Relaxed structures from a DFT study of these cases:
- an O vacancy with added F near the interface of monoclinic HfO2(001) on amorphous SiO2
- an O vacancy near the interface of monoclinic HfO2(001) on amorphous SiO2

They can include metastable forms and reference structures, such as a clean host or a free molecule. Learned potentials proposed many of the starting structures, and made any amorphous part.

A periodic cell (FHf50O177Si39, net moment 1 μB), relaxed in HSE06:
267
Lattice="11.4649 0 0 0.1224 11.5557 0 0 0 26.6217" pbc="T T T"
O 10.489 1.836 0.127
O 0.522 4.086 0.068
O 2.863 8.65 0.103
O 7.927 8.836 0.123
O 3.445 11.331 0.113
O 1.167 6.742 0.219
O 6.145 4.16 0.33
O 2.773 2.302 0.533
O 9.613 5.3 0.529
O 0.575 9.308 0.522
O 7.447 0.259 0.638
Hf 5.68 11.409 0.689
O 5.434 7.024 0.78
Hf 3.525 6.785 0.959
Hf 9.985 9.014 0.989
Hf 0.775 2.231 1.241
Hf 7.745 4.487 1.272
Hf 9.112 0.79 1.428
Hf 4.712 3.197 1.408
Hf 0.109 5.59 1.596
Hf 2.388 10.099 1.571
Hf 6.801 7.999 1.697
O 1.179 0.315 1.801
O 8.294 2.683 1.836
O 3.595 4.903 1.772
O 5.831 9.739 1.907
O 10.608 7.352 2.023
O 5.45 1.447 2.378
O 10.109 10.689 2.419
O 7.722 6.168 2.48
O 0.886 3.777 2.558
O 3.262 8.354 2.584
O 8.597 8.667 2.746
O 10.806 1.741 2.758
O 6.284 4.017 2.843
O 1.65 6.269 2.835
O 3.828 10.956 2.816
O 3.526 2.852 3.249
O 10.301 5.111 3.237
O 8.125 0.552 3.307
O 1.222 9.732 3.285
O 5.87 7.583 3.512
Hf 7.119 2.284 3.705
Hf 2.597 4.617 3.709
Hf 9.47 6.963 3.732
Hf 0.31 11.549 3.675
Hf 4.811 9.344 3.77
Hf 3.944 1.05 4.052
Hf 1.74 7.928 4.148
Hf 8.64 10.296 4.126
Hf 10.835 3.348 4.171
Hf 6.295 5.687 4.192
O 1.91 0.783 4.43
O 8.832 3.031 4.523
O 4.298 5.397 4.488
O 6.63 10.024 4.484
O 11.198 7.552 4.591
O 5.837 1.309 5.055
O 1.281 3.631 5.114
O 8.191 5.927 5.133
O 10.519 10.547 5.074
O 3.615 8.243 5.181
O 11.124 1.457 5.361
O 6.577 3.767 5.395
O 2.04 6.069 5.422
O 8.929 8.38 5.408
O 4.354 10.709 5.382
O 3.568 2.019 5.927
O 1.334 8.963 5.938
O 10.47 4.378 5.968
O 8.253 11.285 5.958
O 5.933 6.581 6.076
Hf 1.567 1.72 6.304
Hf 6.255 10.945 6.326
Hf 8.454 4.043 6.354
Hf 3.904 6.347 6.385
Hf 10.826 8.616 6.374
Hf 9.874 0.407 6.745
Hf 5.296 2.729 6.733
Hf 0.748 5.055 6.795
Hf 7.667 7.355 6.825
Hf 3.073 9.644 6.772
O 4.315 4.5 7.123
O 6.679 9.124 7.142
O 2.097 11.428 7.066
O 8.937 2.219 7.152
O 11.296 6.852 7.264
O 6.175 1.023 7.686
O 1.614 3.34 7.72
O 10.847 10.266 7.684
O 8.542 5.648 7.779
O 3.972 7.939 7.797
O 0.066 1.27 7.973
O 6.994 3.606 7.983
O 2.422 5.895 8.037
O 4.739 10.498 7.98
O 9.33 8.187 8.089
O 1.969 9.281 8.53
O 8.807 0.072 8.579
O 4.264 2.408 8.568
O 11.122 4.693 8.617
O 6.655 7.052 8.71
Hf 7.856 1.855 8.919
Hf 1.04 11.091 8.908
Hf 3.3 4.183 8.958
Hf 5.627 8.811 9.003
Hf 10.22 6.504 9.095
Hf 4.644 0.557 9.333
Hf 0.08 2.876 9.367
Hf 7.103 5.198 9.415
Hf 9.346 9.824 9.437
Hf 2.481 7.527 9.452
O 2.633 0.297 9.682
O 5.09 4.904 9.769
O 7.343 9.569 9.773
O 9.579 2.447 9.868
O 0.521 7.035 9.971
O 6.534 0.83 10.292
O 1.963 3.126 10.302
O 11.237 10.11 10.263
O 8.966 5.356 10.392
O 4.394 7.727 10.429
O 7.292 3.295 10.529
O 0.382 0.969 10.59
O 2.837 5.538 10.629
O 5.048 10.19 10.608
O 9.684 7.909 10.795
O 4.238 1.583 11.104
O 2.114 8.762 11.094
O 11.205 3.846 11.249
O 8.959 10.864 11.268
Hf 2.217 1.35 11.492
O 6.741 6.101 11.471
Hf 9.162 3.615 11.589
Hf 4.746 5.874 11.572
Hf 6.971 10.449 11.656
Hf 6.062 2.2 11.815
Hf 0.163 8.175 11.778
Hf 1.476 4.609 12.024
Hf 10.774 11.432 11.959
Hf 3.772 9.258 12.09
F 2.84 11.098 12.182
O 5.03 3.942 12.418
Hf 8.395 7.041 12.385
O 7.379 8.723 12.402
O 1.544 6.736 12.608
O 9.593 1.584 12.836
O 2.518 2.941 12.812
O 11.187 9.758 12.797
O 7.118 0.637 12.912
O 7.596 3.031 13.026
O 4.172 7.4 12.982
O 9.285 4.944 13.093
O 5.244 10.617 13.124
O 0.708 0.818 13.198
O 10.513 7.015 13.171
O 3.264 5.192 13.348
Si 3.917 3.416 13.53
Si 8.189 1.654 13.65
O 4.831 1.824 13.55
O 0.399 4.692 13.656
Si 2.788 6.768 13.666
O 2.455 9.097 13.71
Si 10.543 5.538 13.948
Si 4.89 0.278 14.186
O 8.126 6.973 14.371
O 3.426 0.098 14.796
Si 0.156 0.882 14.753
O 10.563 11.275 14.912
O 3.83 3.48 15.107
O 2.395 7.157 15.196
Si 1.934 8.757 15.192
O 8.089 1.62 15.264
O 5.9 0.301 15.441
O 0.347 8.935 15.455
O 9.158 9.107 15.494
O 10.389 5.377 15.55
Si 8.316 7.732 15.763
Si 10.536 9.887 15.796
O 1.206 0.452 15.923
Si 2.765 11.309 16.146
Si 6.781 1.395 16.238
O 2.657 9.701 16.3
O 5.996 2.803 16.444
O 6.862 8.008 16.392
Si 4.596 3.622 16.501
O 4.779 5.206 16.721
O 9.048 6.927 16.989
Si 10.263 5.876 17.078
O 3.365 0.385 17.434
O 10.551 10.278 17.364
O 0.151 6.64 17.545
O 3.571 3.04 17.589
O 4.609 7.735 17.583
O 7.134 0.805 17.693
Si 6.103 8.359 17.755
Si 4.207 6.189 17.876
O 6.255 9.947 17.898
O 2.631 6.029 18.086
O 10.037 4.703 18.211
Si 3.126 1.7 18.35
O 1.57 1.768 18.728
Si 1.215 6.4 18.738
Si 7.079 11.082 18.693
Si 10.2 10.579 18.905
O 8.587 10.654 19.123
O 4.98 5.694 19.205
O 6.661 7.712 19.15
O 10.809 0.395 19.338
O 4.09 1.606 19.616
O 1.378 7.721 19.632
Si 10.729 4.392 19.675
O 0.663 5.206 19.681
Si 0.424 1.483 19.831
O 10.821 9.41 19.843
O 11.046 2.845 19.985
Si 6.139 6.454 20.02
O 6.129 11.358 19.974
O 7.377 5.473 20.304
O 1.88 10.12 20.45
Si 0.769 8.932 20.478
Si 4.903 0.741 20.692
O 9.794 4.868 20.911
O 1.203 0.985 21.187
O 5.446 6.834 21.447
O 5.842 1.736 21.529
Si 8.326 5.035 21.534
Si 2.239 11.237 21.579
O 3.848 11.538 21.552
O 5.214 4.211 21.978
O 0.546 8.514 22.033
O 7.741 3.626 22.146
Si 6.244 3.026 22.379
Si 5.025 5.72 22.543
O 8.298 6.219 22.664
O 1.745 10.61 23.014
O 3.539 5.84 23.107
Si 0.757 9.348 23.402
O 6.003 5.86 23.823
O 6.052 2.502 23.91
Si 7.398 6.623 23.967
O 10.792 9.835 23.954
O 7.116 8.18 24.254
O 10.125 0.707 24.356
O 11.238 2.985 24.437
O 1.706 4.683 24.372
O 8.287 10.407 24.509
O 3.525 1.442 24.606
Si 3.215 5.186 24.562
O 1.33 8.418 24.597
O 10.711 5.5 24.773
Si 9.812 10.767 24.816
Si 4.802 2.444 24.911
O 4.135 3.902 24.94
Si 0.333 4.36 25.081
Si 11.089 1.615 25.23
O 8.146 6.03 25.278
Si 7.275 9.415 25.305
O 1.125 1.079 25.698
O 3.439 6.229 25.715
O 5.946 10.202 25.725
Si 9.673 6.212 25.778
Si 2.763 1.102 25.999
O 10.13 7.717 26.023
Si 1.368 8.221 26.197
O 5.203 1.838 26.382
O 9.968 10.759 26.434

A periodic cell (FHf50O177Si39, charge -1), relaxed in HSE06:
267
Lattice="11.4649 0 0 0.1224 11.5557 0 0 0 26.6217" pbc="T T T"
O 10.491 1.842 0.138
O 0.53 4.09 0.073
O 2.853 8.65 0.098
O 7.925 8.837 0.133
O 3.446 11.332 0.116
O 1.151 6.748 0.204
O 6.151 4.161 0.334
O 2.773 2.303 0.537
O 9.618 5.301 0.535
O 0.569 9.314 0.515
O 7.445 0.261 0.646
Hf 5.678 11.411 0.708
O 5.418 7.032 0.798
Hf 3.508 6.787 0.978
Hf 9.983 9.017 0.999
Hf 0.776 2.231 1.254
Hf 7.749 4.486 1.281
Hf 9.111 0.79 1.442
Hf 4.718 3.198 1.416
Hf 0.113 5.593 1.603
Hf 2.387 10.098 1.575
Hf 6.798 7.996 1.708
O 1.183 0.317 1.807
O 8.298 2.681 1.84
O 3.598 4.898 1.773
O 5.837 9.74 1.914
O 10.608 7.354 2.023
O 5.453 1.445 2.378
O 10.111 10.687 2.425
O 7.724 6.168 2.483
O 0.89 3.778 2.563
O 3.265 8.36 2.584
O 10.808 1.739 2.766
O 6.287 4.014 2.848
O 1.668 6.276 2.818
O 8.598 8.667 2.752
O 3.832 10.958 2.816
O 10.311 5.114 3.243
O 8.129 0.553 3.317
O 3.53 2.851 3.256
O 1.223 9.733 3.285
O 5.875 7.584 3.523
Hf 7.121 2.285 3.72
Hf 2.599 4.617 3.717
Hf 9.474 6.966 3.743
Hf 0.312 11.549 3.691
Hf 4.814 9.348 3.783
Hf 3.944 1.048 4.067
Hf 8.641 10.294 4.144
Hf 10.838 3.346 4.186
Hf 6.3 5.685 4.206
Hf 1.744 7.929 4.16
O 1.912 0.775 4.439
O 8.834 3.034 4.523
O 4.303 5.394 4.486
O 6.631 10.028 4.489
O 11.203 7.558 4.587
O 5.841 1.307 5.06
O 1.287 3.629 5.118
O 8.199 5.926 5.135
O 10.524 10.547 5.084
O 3.618 8.245 5.182
O 11.128 1.454 5.37
O 6.581 3.762 5.402
O 2.044 6.068 5.411
O 8.935 8.379 5.409
O 4.357 10.712 5.386
O 3.572 2.012 5.936
O 1.337 8.964 5.94
O 10.472 4.364 5.974
O 8.257 11.272 5.973
O 5.939 6.571 6.083
Hf 1.568 1.71 6.327
Hf 6.255 10.946 6.344
Hf 8.455 4.033 6.372
Hf 3.907 6.338 6.393
Hf 10.827 8.614 6.389
Hf 9.878 0.402 6.773
Hf 5.301 2.722 6.754
Hf 0.752 5.046 6.807
Hf 7.678 7.348 6.838
Hf 3.075 9.646 6.79
O 8.927 2.205 7.147
O 4.316 4.489 7.123
O 6.682 9.116 7.137
O 2.11 11.43 7.086
O 11.287 6.838 7.243
O 6.18 1.017 7.693
O 1.623 3.328 7.726
O 10.856 10.258 7.702
O 8.548 5.636 7.78
O 3.98 7.931 7.792
O 0.071 1.263 7.979
O 6.995 3.598 7.994
O 2.426 5.885 8.018
O 4.745 10.494 7.986
O 9.337 8.186 8.088
O 1.974 9.277 8.528
O 8.828 0.074 8.604
O 4.266 2.398 8.585
O 11.137 4.687 8.617
O 6.673 7.048 8.712
Hf 7.855 1.848 8.941
Hf 1.034 11.085 8.949
Hf 3.296 4.172 8.973
Hf 5.652 8.811 9.004
Hf 10.216 6.493 9.096
Hf 4.625 0.552 9.373
Hf 0.086 2.866 9.395
Hf 7.102 5.189 9.442
Hf 2.494 7.518 9.442
Hf 9.378 9.822 9.482
O 2.625 0.266 9.726
O 9.575 2.478 9.846
O 5.091 4.893 9.764
O 7.364 9.576 9.773
O 0.527 7.042 9.923
O 6.537 0.824 10.305
O 1.969 3.11 10.32
O 11.27 10.075 10.3
O 8.969 5.358 10.398
O 4.418 7.73 10.412
O 7.292 3.282 10.549
O 0.352 0.954 10.595
O 2.839 5.544 10.601
O 5.071 10.186 10.6
O 9.682 7.902 10.78
O 4.234 1.543 11.148
O 2.151 8.743 11.079
O 11.205 3.848 11.255
O 8.998 10.834 11.313
O 6.738 6.084 11.469
Hf 2.167 1.322 11.57
Hf 9.168 3.587 11.616
Hf 4.731 5.866 11.585
Hf 0.173 8.16 11.747
Hf 7.011 10.452 11.669
Hf 6.055 2.185 11.844
Hf 1.484 4.62 12.041
Hf 3.828 9.247 12.035
Hf 10.828 11.426 12.113
F 2.835 11.03 12.209
O 5.039 3.942 12.409
Hf 8.396 7.023 12.382
O 7.37 8.705 12.388
O 1.537 6.723 12.553
O 9.569 1.633 12.775
O 2.53 2.969 12.823
O 11.28 9.7 12.824
O 7.136 0.633 12.924
O 4.233 7.412 12.953
O 0.765 0.869 13.142
O 7.577 3.036 13.059
O 9.274 4.941 13.101
O 10.504 7.008 13.147
O 5.257 10.619 13.116
O 3.282 5.258 13.299
Si 3.915 3.472 13.527
O 4.831 1.833 13.583
Si 2.768 6.91 13.636
Si 8.201 1.662 13.661
O 0.399 4.711 13.654
O 2.455 8.83 13.693
Si 10.54 5.543 13.944
Si 4.875 0.274 14.187
O 8.124 6.983 14.37
O 10.533 11.316 14.699
O 3.406 0.057 14.766
Si 0.102 1.173 14.829
O 3.861 3.569 15.099
O 2.328 7.063 15.223
Si 1.886 8.671 15.225
O 8.082 1.602 15.272
O 9.151 9.156 15.422
O 5.88 0.285 15.45
O 10.386 5.415 15.549
O 0.318 8.953 15.45
Si 8.334 7.783 15.738
Si 10.526 9.99 15.663
O 1.12 0.27 15.858
Si 2.7 11.249 16.092
Si 6.774 1.378 16.233
O 2.69 9.626 16.252
O 5.995 2.788 16.446
O 6.881 8.043 16.391
Si 4.607 3.617 16.505
O 4.826 5.184 16.797
O 9.079 7.001 16.978
Si 10.269 5.922 17.069
O 10.492 10.403 17.245
O 3.304 0.337 17.385
O 3.555 3.001 17.547
O 0.167 6.661 17.553
O 4.62 7.721 17.584
O 7.119 0.801 17.699
Si 6.107 8.363 17.751
Si 4.213 6.184 17.906
O 6.222 9.951 17.919
O 2.637 6.015 18.1
O 10.018 4.757 18.212
Si 3.101 1.655 18.291
O 1.557 1.766 18.706
Si 1.222 6.401 18.744
Si 7.076 11.077 18.694
Si 10.196 10.601 18.808
O 8.588 10.636 19.095
O 6.667 7.718 19.151
O 10.789 0.401 19.321
O 4.95 5.729 19.271
O 4.083 1.551 19.549
Si 10.715 4.407 19.661
O 0.654 5.214 19.687
O 1.404 7.714 19.651
O 10.852 9.406 19.704
Si 0.405 1.491 19.798
O 11.028 2.855 19.952
Si 6.139 6.481 20.044
O 6.153 11.358 20
O 7.37 5.488 20.316
Si 0.76 8.951 20.431
O 1.874 10.137 20.426
Si 4.892 0.74 20.664
O 9.787 4.863 20.914
O 1.182 0.998 21.164
O 5.796 1.775 21.495
Si 8.321 5.035 21.538
O 5.474 6.872 21.485
O 3.834 11.554 21.539
Si 2.224 11.255 21.555
O 5.207 4.243 21.988
O 0.491 8.566 21.994
O 7.726 3.626 22.142
Si 6.222 3.039 22.368
Si 5.029 5.748 22.563
O 8.298 6.213 22.678
O 1.73 10.624 22.993
O 3.542 5.87 23.123
Si 0.737 9.368 23.38
O 6.002 5.867 23.848
O 6.035 2.494 23.893
Si 7.401 6.625 23.981
O 10.779 9.854 23.952
O 7.124 8.184 24.263
O 10.114 0.72 24.369
O 11.244 2.988 24.445
O 1.706 4.691 24.37
O 8.278 10.417 24.521
O 3.516 1.444 24.61
Si 3.215 5.195 24.569
O 1.315 8.435 24.578
O 10.711 5.502 24.779
Si 9.803 10.778 24.825
Si 4.796 2.444 24.909
O 4.134 3.905 24.93
Si 0.337 4.365 25.088
Si 11.089 1.62 25.242
O 8.149 6.031 25.29
Si 7.272 9.419 25.318
O 1.123 1.075 25.703
O 3.435 6.225 25.732
O 5.941 10.203 25.737
Si 9.677 6.215 25.788
Si 2.76 1.102 26.005
O 10.126 7.723 26.023
Si 1.359 8.229 26.183
O 5.202 1.843 26.379
O 9.963 10.764 26.441
